First-principles data

When nitrogen incorporated on the carbon sublattice (site 1 of 2) in Ti$_{5}$C$_{4}$O in R$\bar{3}$m, No. 166 (1 of 16 replaced) is calculated with MACE-MPA-0 (machine-learned potential), the energy of substitution is -1.80 eV. We ran DFT-r2SCAN on lead incorporated on the tantalum sublattice in double perovskite strontium aluminum tantalate in Fm$\bar{3}$m, No. 225 (1 of 4 replaced) (remark: doubtful: it includes the strain energy of another functional's geometry) and found that its energy of substitution is 10.68 eV. When indium incorporated on the titanium sublattice in MoSi2-type PdTi$_{2}$ in I4/mmm, No. 139 (1 of 18 replaced) is calculated with DFT-r2SCAN, the energy of substitution is 0.21 eV. We ran BEEF-vdW on tin incorporated on the germanium sublattice in Ga$_{4}$Cu$_{3}$Sr$_{2}$Ge in P$\bar{4}$m2, No. 115 (1 of 4 replaced) (remark: doubtful: it includes the strain energy of another functional's geometry) and found that its energy of substitution is 0.07 eV. When boron incorporated on the zinc sublattice in PtZnSr$_{3}$O$_{6}$ in R$\bar{3}$c, No. 167 (1 of 4 replaced) is calculated with MACE-MPA-0 (machine-learned potential), the energy of substitution is -0.82 eV. When germanium incorporated on the gallium sublattice (site 3 of 3) in Ga$_{8}$AgMg$_{2}$ in Cmmm, No. 65 (1 of 24 replaced) is calculated with DFT-PBEsol, the energy of substitution is 0.24 eV. When niobium incorporated on the iridium sublattice in tetragonal IrV (1 of 16 replaced) is calculated with r2SCAN+rVV10, the energy of substitution is 0.95 eV. We ran MACE-MPA-0+D3(BJ) (machine-learned potential) on Bi substituting for Se (site 3 of 4) in Cd5HgSe6 in R3 (1 in 12) and found that its energy of substitution is 1.93 eV. When Ag substituting for Au in Be12Au in I4/mmm (1 in 4) is calculated with DFT-HSE06, the energy of substitution is 0.54 eV. When bismuth incorporated on the lead sublattice in Pb$_{2}$SrTe$_{3}$ in C2/m, No. 12 (1 of 10 replaced) is calculated with DFT-HSE06 (remark: doubtful), the energy of substitution is 1.43 eV. We ran r2SCAN+D3(BJ) on lanthanum incorporated on the yttrium sublattice (9-fold site) in Y$_{2}$I$_{3}$ in C2/m, No. 12 (1 of 12 replaced) and found that its energy of substitution is -0.04 eV. We ran DFT (LDA) on germanium incorporated on the silicon sublattice in InMgSiN$_{3}$ in Cc, No. 9 (1 of 8 replaced) (remark: doubtful: it includes the strain energy of another functional's geometry) and found that its energy of substitution is 2.48 eV. We ran MACE-MPA-0 (machine-learned potential) on vanadium incorporated on the tungsten sublattice (site 5 of 5) in CuIr$_{5}$MoW$_{5}$ in Pm, No. 6 (1 of 10 replaced) and found that its energy of substitution is -0.46 eV. We ran DFT-PBEsol on copper incorporated on the cobalt sublattice (12-fold site) in Co$_{7}$Ti$_{4}$Ge$_{3}$Si$_{3}$ in R3m, No. 160 (1 of 14 replaced) and found that its energy of substitution is 1.08 eV. We ran DFT-PBEsol on tin incorporated on the aluminum sublattice in AlInPAs in I2$_{1}$2$_{1}$2$_{1}$, No. 24 (1 of 8 replaced) and found that its energy of substitution is 1.73 eV. When rhenium incorporated on the tin sublattice in calcium stannate in R$\bar{3}$, No. 148 (1 of 8 replaced) is calculated with DFT-PBEsol, the energy of substitution is 1.91 eV.